First-principles data

Task: estimate the PBE0-D3(BJ)/SMD//B3LYP-D4 with no outer waters and a literature proton hydration energy result for the aqueous half-reaction [Cu(CH4N2S)(H2O)5]²⁺ + e⁻ ⇌ [Cu(CH4N2S)(H2O)3]⁺ + 2 H2O (ligand, in any protonation state: thiourea) (remark: the same calculation in ωB97M-V/SMD missed its lab check; the method's mean absolute error on like measurements is 0.38 V; a structure keeps a stray imaginary mode).
Answer: standard redox potential (vs. SHE) 0.84 V

Task: estimate the PBE0-D3(BJ)/SMD//B3LYP-D4 with no outer waters and a literature proton hydration energy result for the aqueous half-reaction [Cu(NH3)3(H2O)2]²⁺ + e⁻ ⇌ [Cu(NH3)3]⁺ + 2 H2O (remark: the same calculation in ωB97M-V/SMD missed its lab check; the method's mean absolute error on like measurements is 0.38 V).
Answer: standard redox potential (vs. SHE) 0.31 V

Task: estimate the ωB97M-V/SMD//B3LYP-D4 with no outer waters and a literature proton hydration energy result for the aqueous half-reaction [CuF2(H2O)4] + e⁻ ⇌ [CuF2]⁻ + 4 H2O (remark: this method missed its lab check; the method's mean absolute error on like measurements is 0.49 V).
Answer: standard redox potential (vs. SHE) 0.39 V

Q: What does PBE0-D3(BJ)/SMD//B3LYP-D4 with 12 explicit outer waters give for the reduction half-reaction [VOF₂(H₂O)₃]⁺ + H⁺ + e⁻ ⇌ [VF₂(OH)(H₂O)₃]⁺ in aqueous solution (remark: the method's mean absolute error on like measurements is 0.19 V)?
A: The standard redox potential (vs. SHE) is 0.91 V.

Q: What does PBE0-D3(BJ)/SMD//B3LYP-D4 with 12 explicit outer waters give for the aqueous half-reaction [MoOF4(OH)]²⁻ + H⁺ + e⁻ ⇌ [MoF4(OH)2]²⁻ (remark: the method's mean absolute error on like measurements is 0.19 V)?
A: The standard redox potential (vs. SHE) is -0.25 V.

Task: estimate the ωB97M-V/C-PCM//B3LYP-D4 with no outer waters and a literature proton hydration energy result for the aqueous half-reaction [MoOF(OH)3]⁻ + H2O + e⁻ ⇌ [MoF(OH)5]²⁻ (remark: the same calculation in ωB97M-V/SMD missed its lab check).
Answer: standard redox potential (vs. SHE) -1.53 V

Task: estimate the PBE0-D3(BJ)/SMD//B3LYP-D4 with no outer waters result for the aqueous half-reaction [SnCl3(OH)3]²⁻ + 2 H⁺ + 2 e⁻ ⇌ [SnCl3(OH)]²⁻ + 2 H2O (remark: the same calculation in ωB97M-V/SMD missed its lab check; the method's mean absolute error on like measurements is 0.38 V).
Answer: standard redox potential (vs. SHE) 0.31 V

Q: What does r2SCAN-D4/SMD//B3LYP-D4 with no outer waters and a literature proton hydration energy give for the aqueous half-reaction [Cu(C7H3NO4)(H2O)2] + e⁻ ⇌ [Cu(C7H3NO4)(H2O)]⁻ + H2O (ligand, in any protonation state: dipicolinate) (remark: the same calculation in ωB97M-V/SMD missed its lab check; the method's mean absolute error on like measurements is 0.26 V)?
A: The standard redox potential (vs. SHE) is -0.41 V.

Q: What does ωB97M-V/SMD//B3LYP-D4 with 12 explicit outer waters give for the aqueous half-reaction [Cu(C3H6NO2)(H2O)3]⁺ + e⁻ ⇌ [Cu(C3H6NO2)(H2O)] + 2 H2O (ligand, in any protonation state: L-alaninate) (remark: the method's mean absolute error on like measurements is 0.19 V)?
A: The standard redox potential (vs. SHE) is -0.11 V.

Task: estimate the LC-ωPBE-D3(BJ)/SMD//B3LYP-D4 with no outer waters and a literature proton hydration energy result for the aqueous half-reaction [Ce(C2H4O2)(OH)(H2O)7]³⁺ + e⁻ ⇌ [Ce(C2H3O2)(H2O)7]²⁺ + H2O (ligand, in any protonation state: acetate) (remark: the same calculation in ωB97M-V/SMD missed its lab check; the method's mean absolute error on like measurements is 0.44 V).
Answer: standard redox potential (vs. SHE) 2.77 V

Q: What does PBE0-D3(BJ)/SMD//B3LYP-D4 with no outer waters and a literature proton hydration energy give for the aqueous half-reaction [VF(H2O)5]²⁺ + e⁻ ⇌ [VF(H2O)5]⁺ (remark: the same calculation in ωB97M-V/SMD missed its lab check; the method's mean absolute error on like measurements is 0.38 V)?
A: The standard redox potential (vs. SHE) is -0.19 V.

Q: What does ωB97M-V/SMD//B3LYP-D4 with no outer waters and a literature proton hydration energy give for the aqueous half-reaction [Cu(C7H5O2)(H2O)5]⁺ + e⁻ ⇌ [Cu(C7H5O2)(H2O)2] + 3 H2O (ligand, in any protonation state: benzoate) (remark: this method missed its lab check; the method's mean absolute error on like measurements is 0.49 V)?
A: The standard redox potential (vs. SHE) is 0.57 V.

Q: What does ωB97M-V/SMD//B3LYP-D4 with no outer waters and a literature proton hydration energy give for the aqueous half-reaction [Cu(CO3)(H2O)4] + e⁻ ⇌ [Cu(CO3)(H2O)2]⁻ + 2 H2O (ligand, in any protonation state: carbonate) (remark: this method missed its lab check; the method's mean absolute error on like measurements is 0.49 V)?
A: The standard redox potential (vs. SHE) is 0.15 V.

Q: What does r2SCAN-D4/SMD//B3LYP-D4 with no outer waters and a literature proton hydration energy give for the aqueous half-reaction [CoF3(H2O)3] + e⁻ ⇌ [CoF3(H2O)2]⁻ + H2O (remark: the same calculation in ωB97M-V/SMD missed its lab check; the method's mean absolute error on like measurements is 0.26 V)?
A: The standard redox potential (vs. SHE) is 0.67 V.

Q: What does ωB97M-V/SMD//B3LYP-D4 with 12 explicit outer waters give for the aqueous half-reaction [NiCl2(H2O)4]⁺ + e⁻ ⇌ [NiCl2(H2O)4] (remark: the method's mean absolute error on like measurements is 0.19 V)?
A: The standard redox potential (vs. SHE) is 2.46 V.

Task: estimate the ωB97M-V/C-PCM//B3LYP-D4 with no outer waters and a literature proton hydration energy result for the aqueous half-reaction [Ir(NH3)5(H2O)]⁴⁺ + e⁻ ⇌ [Ir(NH3)5(H2O)]³⁺ (remark: the same calculation in ωB97M-V/SMD missed its lab check).
Answer: standard redox potential (vs. SHE) 3.50 V

Q: What does PBE0-D3(BJ)/SMD//B3LYP-D4 with 12 explicit outer waters give for the aqueous half-reaction [VO2Cl(H2O)3] + H⁺ + e⁻ ⇌ [VOCl(OH)(H2O)2] + H2O (remark: the method's mean absolute error on like measurements is 0.19 V)?
A: The standard redox potential (vs. SHE) is 1.32 V.

Task: estimate the ωB97M-V/C-PCM//B3LYP-D4 with no outer waters and a literature proton hydration energy result for the aqueous half-reaction [MoO2F(OH)(H2O)2] + e⁻ ⇌ [MoOF(OH)3]⁻ + H2O (remark: the same calculation in ωB97M-V/SMD missed its lab check).
Answer: standard redox potential (vs. SHE) 0.24 V

Q: What does PBE0-D3(BJ)/SMD//B3LYP-D4 with no outer waters give for the aqueous half-reaction [CrO2F4]²⁻ + 3 H⁺ + 3 e⁻ ⇌ [CrF4(OH)(H2O)]²⁻ (remark: the same calculation in ωB97M-V/SMD missed its lab check; the method's mean absolute error on like measurements is 0.38 V)?
A: The standard redox potential (vs. SHE) is 1.75 V.

Q: What does ωB97M-V/SMD//B3LYP-D4 with no outer waters and a literature proton hydration energy give for the aqueous half-reaction [Cu(OH)4]⁻ + e⁻ ⇌ [Cu(OH)4]²⁻ (remark: this method missed its lab check; the method's mean absolute error on like measurements is 0.49 V)?
A: The standard redox potential (vs. SHE) is 0.75 V.

Q: What does ωB97M-V/C-PCM//B3LYP-D4 with no outer waters and a literature proton hydration energy give for the aqueous half-reaction [Cu(C2H3N3)2(H2O)3]²⁺ + e⁻ ⇌ [Cu(C2H3N3)2]⁺ + 3 H2O (ligand, in any protonation state: 1,2,4-triazole) (remark: the same calculation in ωB97M-V/SMD missed its lab check)?
A: The standard redox potential (vs. SHE) is 1.05 V.

Task: estimate the ωB97M-V/SMD//B3LYP-D4 with 12 explicit outer waters result for the aqueous half-reaction [Ir(OH)5(H2O)]⁻ + e⁻ ⇌ [Ir(OH)5(H2O)]²⁻ (remark: the method's mean absolute error on like measurements is 0.19 V).
Answer: standard redox potential (vs. SHE) 0.17 V

Task: estimate the LC-ωPBE-D3(BJ)/SMD//B3LYP-D4 with no outer waters and a literature proton hydration energy result for the aqueous half-reaction [Fe(OH)3(H2O)3] + e⁻ ⇌ [Fe(OH)3(H2O)]⁻ + 2 H2O (remark: the same calculation in ωB97M-V/SMD missed its lab check; the method's mean absolute error on like measurements is 0.44 V).
Answer: standard redox potential (vs. SHE) 0.11 V

Q: What does LC-ωPBE-D3(BJ)/SMD//B3LYP-D4 with no outer waters and a literature proton hydration energy give for the aqueous half-reaction [MoOF5(OH)]²⁻ + e⁻ ⇌ [MoOF5(OH)]³⁻ (remark: the same calculation in ωB97M-V/SMD missed its lab check; the method's mean absolute error on like measurements is 0.44 V)?
A: The standard redox potential (vs. SHE) is -0.93 V.

Q: What does ωB97M-V/SMD//B3LYP-D4 with 12 explicit outer waters plus a DLPNO-CCSD(T) correction found without them give for the aqueous [Sb(OH)₄(H₂O)₂]⁺/[Sb(OH)₄]⁻ redox couple (2 e⁻, 2 H₂O released on reduction) (remark: the method's mean absolute error on like measurements is 0.09 V)?
A: The standard redox potential (vs. SHE) is 0.16 V.

Task: estimate the r2SCAN-D4/SMD//B3LYP-D4 with 12 explicit outer waters result for the aqueous half-reaction [CuF(H2O)5]⁺ + e⁻ ⇌ [CuF(H2O)3] + 2 H2O (remark: the method's mean absolute error on like measurements is 0.30 V).
Answer: standard redox potential (vs. SHE) -0.10 V

Task: estimate the ωB97M-V/SMD//B3LYP-D4 with 12 explicit outer waters result for the aqueous half-reaction [RuO4(OH)]⁻ + H⁺ + e⁻ ⇌ [RuO4]⁻ + H2O (remark: the method's mean absolute error on like measurements is 0.19 V; a relaxation didn't converge).
Answer: standard redox potential (vs. SHE) 2.42 V

Task: estimate the PBE0-D3(BJ)/SMD//B3LYP-D4 with no outer waters result for the aqueous half-reaction [RuOF5]⁻ + 2 H⁺ + 2 e⁻ ⇌ [RuF5(H2O)]⁻ (remark: the same calculation in ωB97M-V/SMD missed its lab check; the method's mean absolute error on like measurements is 0.38 V; a closed shell was kept, though an open one is lower).
Answer: standard redox potential (vs. SHE) 1.72 V

Task: estimate the r2SCAN-D4/SMD//B3LYP-D4 with 12 explicit outer waters result for the aqueous half-reaction [Cu(C2F3O2)(H2O)5]⁺ + e⁻ ⇌ [Cu(C2F3O2)(H2O)3] + 2 H2O (ligand, in any protonation state: trifluoroacetate) (remark: the method's mean absolute error on like measurements is 0.30 V).
Answer: standard redox potential (vs. SHE) -0.09 V

Q: What does ωB97M-V/SMD//B3LYP-D4 with no outer waters and a literature proton hydration energy give for the aqueous [Ge(OH)₃(H₂O)₂]⁺/[Ge(OH)₃]⁻ redox couple (2 e⁻, 2 H₂O released on reduction) (remark: this method missed its lab check; the method's mean absolute error on like measurements is 0.49 V)?
A: The standard redox potential (vs. SHE) is -0.11 V.

Q: What does ωB97M-V/SMD//B3LYP-D4 with 12 explicit outer waters give for the aqueous half-reaction [Cu(NO3)2(H2O)4] + e⁻ ⇌ [Cu(NO3)2(H2O)2]⁻ + 2 H2O (ligand, in any protonation state: nitrate) (remark: the method's mean absolute error on like measurements is 0.19 V)?
A: The standard redox potential (vs. SHE) is 0.19 V.

Task: estimate the ωB97M-V/SMD//B3LYP-D4 with no outer waters and a literature proton hydration energy result for the aqueous half-reaction [Fe(C2H3O2)(H2O)5]²⁺ + e⁻ ⇌ [Fe(C2H3O2)(H2O)5]⁺ (ligand, in any protonation state: acetate) (remark: this method missed its lab check; the method's mean absolute error on like measurements is 0.49 V).
Answer: standard redox potential (vs. SHE) 1.46 V